DFT results

La2Pt4Zn3Ag [C222] by r2SCAN → Ag–neighbour distance averaged over the 8 closest atoms 2.793 Å
La2CuAgPt4Zn4 [P2/m] by r2SCAN → Ag–neighbour distance averaged over the 8 closest atoms 2.711 Å, Cu–neighbour distance averaged over the 8 closest atoms 2.620 Å